Calculated properties

Q: What does DFT (PBE) give for AlInN2 [No. 129]?
A: The formation energy from the elements is -0.25 eV/atom.

Q: What does PBE+U give for KMnCrF6 [No. 74]?
A: The formation energy from the elements is -3.05 eV/atom.

Q: What does MACE-MPA-0 (machine-learned potential) give for HfNbSi2 [No. 47]?
A: The formation energy from the elements is -0.38 eV/atom.

Q: What does DFT (PBE) give for Co3Ga3Al4 [No. 229]?
A: The formation energy from the elements is -0.25 eV/atom.

Task: estimate the MACE-MPA-0 (machine-learned potential) result for AuInFe4Se8 [No. 216].
Answer: formation energy from the elements -0.23 eV/atom

Q: What does SevenNet-0+D3(BJ) (machine-learned potential) give for AuBiAsI [No. 160]?
A: The formation energy from the elements is -0.07 eV/atom.

Q: What does SevenNet-0 (machine-learned potential) give for Sr2HfTiO6 [No. 123]?
A: The formation energy from the elements is -3.28 eV/atom.

Q: What does PBE+U give for RbNiPbO4 [No. 62]?
A: The formation energy from the elements is -1.14 eV/atom.

Task: estimate the PET-OMAD-S (machine-learned potential) result for GaSc2BN4 [No. 156].
Answer: formation energy from the elements -0.95 eV/atom

Task: estimate the PBE+U result for EuYIr2As4 [No. 71].
Answer: formation energy from the elements -0.71 eV/atom

Task: estimate the r2SCAN meta-GGA result for Sn3GeO4 [No. 8] (remark: doubtful: it includes the strain energy of another functional's geometry).
Answer: formation energy from the elements -1.18 eV/atom

Task: estimate the DFT (PBEsol) result for Mg3Cd5O8 [No. 6] (remark: doubtful: it includes the strain energy of another functional's geometry).
Answer: formation energy from the elements -1.64 eV/atom

Task: estimate the MACE-MPA-0 (machine-learned potential) result for ZrVCu6 [No. 25].
Answer: formation energy from the elements 0.00 eV/atom

Task: estimate the PBEsol+D3(BJ) result for Mg2SSe [No. 156].
Answer: formation energy from the elements -1.35 eV/atom

Q: What does DFT (PBE) give for Mn2FeNiP2 [No. 26]?
A: The formation energy from the elements is -0.59 eV/atom.

Task: estimate the rev-vdW-DF2 result for Ga3B3N5P [No. 187].
Answer: formation energy from the elements 0.09 eV/atom